Compound; Space group; Theory; Remark; Result
CaCoF6Mg; P-31c; r2SCAN+U; -; "band gap pressure coefficient -8.2 meV/GPa; theoretical ∂E_g/∂(ln V) 0.66 eV; theoretical dE_g^dir/d ln V 0.62 eV; logarithmic derivative of the magnetic moment with respect to volume -0.01; modulus of hydrostatic compression 80.5 GPa"
glaserite-type ErK3O8V2; P-3m1; r²SCAN; 4f levels left out; "band gap pressure coefficient 8.4 meV/GPa; theoretical ∂E_g/∂(ln V) -0.42 eV; theoretical dE_g^dir/d ln V -0.41 eV; modulus of hydrostatic compression 50.2 GPa"
O5Pb2Se; C2/m; r²SCAN; -; "band gap pressure coefficient -60.9 meV/GPa; theoretical ∂E_g/∂(ln V) 2.55 eV; theoretical dE_g^dir/d ln V -0.39 eV; modulus of hydrostatic compression 41.8 GPa"
CaCrF5; C2/c; r2SCAN+U; -; "band gap pressure coefficient 20.8 meV/GPa; theoretical ∂E_g/∂(ln V) -1.67 eV; theoretical dE_g^dir/d ln V -1.67 eV; logarithmic derivative of the magnetic moment with respect to volume 0.06; modulus of hydrostatic compression 80.5 GPa"
B2S3; P2_1/c; r2SCAN+rVV10; -; "band gap pressure coefficient -246 meV/GPa; theoretical ∂E_g/∂(ln V) 3.48 eV; theoretical dE_g^dir/d ln V 1.05 eV; modulus of hydrostatic compression 14.2 GPa"
C4H11BBrF4N; P2_1/m; r2SCAN+rVV10; -; "band gap pressure coefficient 20.1 meV/GPa; theoretical ∂E_g/∂(ln V) -0.34 eV; theoretical dE_g^dir/d ln V -0.38 eV; modulus of hydrostatic compression 16.9 GPa"
Cu2Se2TeZr; C2/m; r²SCAN; -; "band gap pressure coefficient -61.5 meV/GPa; theoretical ∂E_g/∂(ln V) 2.37 eV; theoretical dE_g^dir/d ln V 1.55 eV; modulus of hydrostatic compression 38.5 GPa"
Br6OsTl; C2/c; r2SCAN+rVV10; -; "band gap pressure coefficient -173 meV/GPa; theoretical ∂E_g/∂(ln V) 2.42 eV; theoretical dE_g^dir/d ln V 2.42 eV; logarithmic derivative of the magnetic moment with respect to volume 0.49; modulus of hydrostatic compression 14.0 GPa"